{"formula": "kesterite-type copper magnesium tin selenide", "xc": "the study of doping limits (r2SCAN, against HSE06's band edges)", "n-type doping limit below the conduction-band bottom [eV]": 0.26, "p-type doping limit above the valence-band top [eV]": 0.24, "lower doping limit [eV]": 0.24}
{"formula": "orthorhombic Y5Fe2Te2", "sg": "Cmcm, orthorhombic", "xc": "r2SCAN+rVV10", "largest atomic moment [μB]": 2.35, "magnetisation [T]": 0.00, "size of the spin polarisation at Fermi level [%]": 0.00, "lead of parallel spins over the best other order [meV per magnetic atom]": -12}
{"formula": "wurtz-stannite Cu2HgSiSe4(010) surface", "xc": "r2SCAN", "surface energy [J/m2]": 0.18}
{"formula": "tetragonal Sc4HfN4(001) surface", "sg": "I4/m, tetragonal", "case": "slab: large", "xc": "RPBE", "adsorption energy of H by RPBE [eV]": -0.51}
{"formula": "KPrPdO3", "sg": "C2/m", "xc": "GW (G0W0@r2SCAN)", "remark": "4f levels left out", "computed band gap [eV]": 2.36}
{"formula": "rhombohedral AlGeSe3", "sg": "R-3, rhombohedral", "xc": "r2SCAN+rVV10", "mean surface energy of the equilibrium shape [J/m²]": 0.29, "share of the equilibrium shape on its main form of face [%]": 56, "flatness of the equilibrium shape": 3.16, "elongation of the equilibrium shape": 1, "sphericity of the equilibrium shape": 0.75, "formation energy of a 5 nm particle [eV per atom]": -0.561}
{"formula": "Mg3CdS4", "sg": "Pm-3m", "xc": "r2SCAN+rVV10", "magnetic moment [μB/atom]": 0.00}
{"formula": "Bi2AsSe2", "sg": "C2/m", "xc": "r2SCAN+rVV10", "density [g/cm³]": 7.78, "energy above competing phases [meV/atom]": 17, "cohesive energy [eV/atom]": 3.00}
{"formula": "cubic Pb2MgTeO6", "sg": "Fm-3m, cubic", "xc": "r2SCAN", "density [g/cm³]": 8.64, "energy above competing phases [meV/atom]": 6, "cohesive energy [eV/atom]": 4.28}
{"formula": "cubic CuTeSe(100) surface", "sg": "P2_13, cubic", "xc": "RPBE", "surface energy [J/m2]": 0.03}
{"formula": "kyanite (Al2SiO5)", "sg": "P-1, triclinic", "case": "P_i defect", "xc": "the study of a defect (r2SCAN, against HSE06's band edges)", "defect's formation energy in mid-gap, under the growth that favours it [eV]": 7.70, "interstitial's formation energy in mid-gap, from its element [eV]": 7.70}
{"formula": "monoclinic Cs2Mn2C12O12·2H2O", "sg": "P2_1/c, monoclinic", "xc": "r2SCAN", "flatness of the equilibrium shape": 1.422, "share of the equilibrium shape on its main form of face [%]": 34, "mean surface energy of the equilibrium shape [J/m²]": 0.34}